DFT results

Q: What does r²SCAN+U give for FeV(PO₄)₂F₂ in P1̄, triclinic (evaluated at temperature T = 300 K)?
A: The intragrain lattice thermal conductivity along a for a grain size of 100 nm is 5.2 W/m·K, the lattice thermal conductivity κL of an individual 100 nm crystallite along the b axis is 4.0 W/m·K and the lattice thermal conductivity κL of an individual 100 nm crystallite along the c axis is 5.2 W/m·K.

Task: estimate the r2SCAN result for CuMgO₂ in Cmme, orthorhombic (evaluated at temperature T = 300 K).
Answer: intragrain lattice thermal conductivity along a for a grain size of 100 nm 12 W/m·K, lattice thermal conductivity κL of an individual 100 nm crystallite along the b axis 11 W/m·K and lattice thermal conductivity κL of an individual 100 nm crystallite along the c axis 10 W/m·K

Q: What does r²SCAN+U give for Sr₄FeNbO₈ in Cmmm, orthorhombic (evaluated at temperature T = 300 K)?
A: The intragrain lattice thermal conductivity along a for a grain size of 100 nm is 2.2 W/m·K, the lattice thermal conductivity κL of an individual 100 nm crystallite along the b axis is 1.6 W/m·K and the lattice thermal conductivity κL of an individual 100 nm crystallite along the c axis is 2.2 W/m·K.

Task: estimate the r²SCAN+U result for Zn2Mn3O8 in C2/m (at 600 K).
Answer: intragrain lattice thermal conductivity along a for a grain size of 100 nm 2.9 W/m·K, lattice thermal conductivity κL of an individual 100 nm crystallite along the b axis 4.7 W/m·K and lattice thermal conductivity κL of an individual 100 nm crystallite along the c axis 5.5 W/m·K

Q: What does r²SCAN+rVV10 give for MgGa₂Te₂Se₂ in P1, triclinic (evaluated at temperature T = 300 K)?
A: The intragrain lattice thermal conductivity along a for a grain size of 100 nm is 2.3 W/m·K, the lattice thermal conductivity κL of an individual 100 nm crystallite along the b axis is 2.5 W/m·K and the lattice thermal conductivity κL of an individual 100 nm crystallite along the c axis is 3.4 W/m·K.

Task: estimate the r2SCAN result for Li₂GeF₆ in P321, trigonal (evaluated at temperature T = 300 K).
Answer: intragrain lattice thermal conductivity along a for a grain size of 100 nm 2.0 W/m·K, lattice thermal conductivity κL of an individual 100 nm crystallite along the b axis 2.0 W/m·K and lattice thermal conductivity κL of an individual 100 nm crystallite along the c axis 2.0 W/m·K

Task: estimate the r2SCAN result for AgO in P2₁/c, monoclinic (evaluated at temperature T = 300 K).
Answer: intragrain lattice thermal conductivity along a for a grain size of 100 nm 5.3 W/m·K, lattice thermal conductivity κL of an individual 100 nm crystallite along the b axis 4.1 W/m·K and lattice thermal conductivity κL of an individual 100 nm crystallite along the c axis 6.6 W/m·K

Q: What does r2SCAN give for La2ZnPdO6 in P21/c (at 600 K)?
A: The intragrain lattice thermal conductivity along a for a grain size of 100 nm is 1.9 W/m·K, the lattice thermal conductivity κL of an individual 100 nm crystallite along the b axis is 1.7 W/m·K and the lattice thermal conductivity κL of an individual 100 nm crystallite along the c axis is 1.9 W/m·K.